First-principles data

1. BeSiSb2 (I-42d): r2SCAN+rVV10 mean phonon frequency (Be) 464 cm-1, mean phonon frequency (Si) 318 cm-1, mean phonon frequency (Sb) 127 cm-1
2. Ga5O7(OH) (P63mc): DFT (r2SCAN) mean phonon frequency (Ga) 241 cm-1, mean phonon frequency (O) 489 cm-1, mean phonon frequency (H) 1585 cm-1
3. GdNiBi (F-43m): DFT (r2SCAN) mean phonon frequency 117 cm-1, Debye temperature of the mean phonon frequency 225 K, widest phonon gap 0 cm-1, zero point energy 21.8 meV/atom, isochoric specific heat at 298 K 0.171 J/(g K)
4. TlCr3S5 (C2/m): DFT (r2SCAN) mean phonon frequency (Tl) 38 cm-1, mean phonon frequency (Cr) 228 cm-1, mean phonon frequency (S) 262 cm-1